First-principles data

Within RPBE//rev-vdW-DF2, the reaction CCHCHCHC* + O* → CCHCHCC* + OH* on Ir(211) (remark: not checked against measurements) is found to have a reaction energy for separately adsorbed reactants and products of 0.16 eV. The etch step *Zn + *SH + HBr(g) → *Zn-Br + H2S(g) (HBr turning SH into H2S) on zinc-blende ZnS(110), with one H2S for each top Zn, a third of them split into SH and H (surface area of 1.22 nm² per cell) was studied in RPBE//r²SCAN+rVV10 (remark: not checked against measurements; the product is barely a minimum; the reference surface relaxed to a lower form), where its energy of the adsorbed products relative to the separated reactants, before desorption equals 0.41 eV. Within optB88-vdW//rev-vdW-DF2, the decomposition of adsorbed BHN(C(CH3)(NCH(CH3)2))(CH(CH3)2) to adsorbed BN(C(CH3)(NCH(CH3)2))(CH(CH3)2) and adsorbed H on Cu(111) (remark: not checked against measurements) is found to have a reaction energy for separately adsorbed reactants and products of 0.01 eV. Within optB88-vdW//rev-vdW-DF2, the reaction CH3C(CH2)C(CH3)CH2O* → CH3C(CH2)C(CH3)CHO* + H* on Ru(10-15) (remark: not checked against measurements) is found to have a reaction energy for separately adsorbed reactants and products of -0.69 eV. Within rev-vdW-DF2, the reaction CH3CH(C)NC(CH3)NCH(CH)CH3* → CH3CH(CH)NC(CH3)N* + CH3CHC* on Co(0001) (remark: not checked against measurements) is found to have a reaction energy for separately adsorbed reactants and products of -0.54 eV. The etch step F(g) → F (on the site's own Si), with the surface's Ge-Si (the named bond) parted (the first reaction of F• near the Si-Ge dimer bond of (*Ge)2(*GeF)SiF) on Si0.5Ge0.5(100) (2×1) reconstruction with one F on each atom of the dimers (initial bond lengths at one Si site: Si–F 1.59 Å, Si–Ge 2.38, 2.39, 2.46 Å, cell area 1.22 nm²) was studied in rev-vdW-DF2//r²SCAN+rVV10 (remark: not checked against measurements; one random arrangement of the alloy), where its energy of the product relative to the separated reactants equals -4.59 eV. *CH2N → *HCN + *H on the Al/Ir-terminated IrAl(110) facet was studied in optB88-vdW//rev-vdW-DF2 (remark: not checked against measurements), where its reaction energy for separately adsorbed reactants and products equals 0.41 eV. the surface reaction RhO(chd)(ads) → RhO(ads) + chd(ads) on Rh(111) (chd: 1,3-cyclohexadiene) was studied in rev-vdW-DF2 (remark: this method puts whole depositions too far uphill), where its reaction energy for separately adsorbed reactants and products equals 0.25 eV. Within optB88-vdW//rev-vdW-DF2, surface decomposition of SiCl2I* to SiCl2* + I* on the Si termination of NiSi2(111) (remark: not checked against measurements) is found to have a reaction energy for separately adsorbed reactants and products of -0.01 eV. Within r²SCAN+rVV10, the reaction O-AlMe2* + H2O + H2O → O-AlMe(OH)* + CH4 + H2O (co-reactant's ligand exchange; following O-H* + AlMe3 → O-AlMe2* + CH4; the grafted Al is bonded to one O and one OH of the surface) on hydroxylated (101) surface of α-cristobalite SiO2, 4.9 OH nm⁻², all single silanols (A = 1.63 nm² per surface cell) (remark: not checked against measurements) is found to have an E(separated products) − E(separated reactants) of -1.61 eV, a best-site reaction energy including product desorption, from separated reactants to separated products (best of the sites found) of -1.90 eV, an E(adsorbed products) − E(separated reactants), before desorption of -2.28 eV and a total desorption energy for the two gaseous byproducts of 0.66 eV. The reaction Si-N + H2O → Si-OH + H-N of one molecule with one Si-N bond in amorphous Si4O5N2 network (lowest among the bonds of this kind examined) was studied in r²SCAN+rVV10 (remark: this method missed its lab check on reaction energies; a learned potential made the glass), where its ΔE_rxn (vs. free molecule + empty glass, negative = favourable) equals -2.56 eV. Within rev-vdW-DF2//r²SCAN+rVV10, the reaction F* + H* → HF(g) (recombinative desorption) at two neighbouring atoms of a step's edge (C-F and C-H) on otherwise H-covered 4H-SiC(0001) with bilayer steps (2.62 nm² cell) (remark: not checked against measurements; its electronic state is in doubt; other bonds change too; the surface rearranged as it relaxed) is found to have a reaction energy with products still adsorbed of 2.50 eV and a ΔE_des of the gaseous product of 0.24 eV. The etch step H(g) → H (on the site's neighbour Si), with none of the surface's bonds parted (the first reaction of H• near the Si-Si back bond of (*O)(*Si)(*SiH)SiH; O inserted in one of its back bonds) on (2×1)-reconstructed Si(100) surface with each dimer atom capped by a single H (simulation cell of 1.18 nm²) was studied in HSE06-D3(BJ)//r²SCAN+rVV10 with a ωB97M-V cluster correction (remark: not checked against measurements), where its energy change on forming the product from the separated reactants equals -0.70 eV. the reaction Ti(N(CH3)2)Cl2* → Ti(N(CH3)2)Cl* + Cl* on Si-terminated C54-TiSi2(111) was studied in optB88-vdW//rev-vdW-DF2 (remark: this method puts whole depositions too far uphill), where its reaction energy for separately adsorbed reactants and products equals 0.36 eV. The reaction SiPh(OMe)3 → C9H13O3Si* + H* (by C-H scission; SiPh(OMe)3 = trimethoxy(phenyl)silane) on clean molybdenum (110) surface (A = 1.12 nm² per cell) was studied in r²SCAN+rVV10 (remark: not checked against measurements), where its ΔE_rxn (separated reactants → adsorbed products) equals -5.09 eV. The reaction [C5H7O2]* + WCl5 → Cl* + [C5H7O2]WCl4 at a full inhibitor layer of acetylacetone (enol) (bound by Hacac + NH2* → C5H7O2* + NH3; 3.4 per nm²) on amorphous Si3N4 with 4.3 NH2 and 4.3 NH per nm² (1.16 nm² cell) was studied in HSE06-D3(BJ)//r²SCAN+rVV10 (remark: not checked against measurements; its edge-sharing tetrahedra may be unusually reactive; one patch of a glass that a learned potential made; the slab has a lower form), where its ΔE_rxn (separated reactants → adsorbed products) equals 0.13 eV and its E(separated products) − E(separated reactants) equals -0.85 eV.